Q: What does r2SCAN give for an O atom (bonded to 2 In and 2 Zn; 3.22 Å from the defect) at an O vacancy holding one H (charge -1; as H on metal; the missing O was bonded to 3 In and 1 Ga; nearest metals In at 1.6 Å, In at 1.8 Å, In at 2.2 Å, Zn at 3.5 Å and Ga at 3.6 Å) in amorphous-phase InGaZnO<sub>4</sub> (remark: not checked against measurements; a learned potential made the glass; metals trap two of the electrons, and in HSE06 such forms are almost never as stable as charge +1; without the cell's charged background, about 0.2 eV higher per unit of positive charge; with the core hole its sign may differ)?
A: The O 1s XPS binding energy shift (initial-state approximation) referenced to the mean of all O sites in the defect-free film is 0.32 eV and the initial-state oxygen 1s core-electron binding energy minus that of the same atom without the defect is -0.05 eV.

Q: What does r2SCAN give for an O atom (bonded to 2 In and 2 Zn; to 2 In and 1 Zn without the defect; 2.73 Å from the defect) at interstitial H (charge -1; as H on metal; nearest metals Zn at 1.6 Å, In at 1.9 Å, In at 2.4 Å, In at 3.1 Å and In at 3.2 Å) in amorphous In-Ga-Zn oxide (In:Ga:Zn = 4:2:3) (remark: not checked against measurements; a learned potential made the glass; usually not the lowest form at this charge; includes a lasting rearrangement of the glass; without the cell's charged background, about 0.2 eV higher per unit of positive charge; with the core hole its sign may differ)?
A: The O 1s XPS binding energy shift (initial-state approximation) referenced to the mean of all O sites in the defect-free film is -0.20 eV and the initial-state oxygen 1s core-electron binding energy minus that of the same atom without the defect is 0.35 eV.

Q: What does r2SCAN give for an O atom (bonded to 1 Ga and 3 Zn; to 1 Ga and 2 Zn without the defect; 2.60 Å from the defect) at an O vacancy holding two H (charge 0; as two H on metals; the missing O was bonded to 2 Ga and 1 Zn; nearest metals Zn at 1.9 Å, Ga at 1.9 Å, Ga at 2.1 Å, Ga at 3.0 Å and Ga at 3.1 Å) in amorphous In-Ga-Zn oxide (In:Ga:Zn = 1:1:4) (remark: not checked against measurements; a learned potential made the glass; includes a lasting rearrangement of the glass; with the core hole its sign may differ)?
A: The O 1s XPS binding energy shift (initial-state approximation) referenced to the mean of all O sites in the defect-free film is 0.12 eV and the initial-state oxygen 1s core-electron binding energy minus that of the same atom without the defect is 0.38 eV.

Task: estimate the r2SCAN result for an O atom (bonded to 1 In and 3 Zn; 3.45 Å from the defect) at an O vacancy (charge 0; the missing O was bonded to 2 In, 1 Ga and 1 Zn; nearest metals Ga at 1.6 Å, In at 1.8 Å, Zn at 2.3 Å, In at 2.7 Å and In at 3.5 Å) in amorphous phase of In-Ga-Zn-O with 5:1:6 cation stoichiometry (remark: not checked against measurements; a learned potential made the glass; with the core hole its sign may differ).
Answer: O 1s XPS binding energy shift (initial-state approximation) referenced to the mean of all O sites in the defect-free film 0.01 eV and initial-state oxygen 1s core-electron binding energy minus that of the same atom without the defect 0.19 eV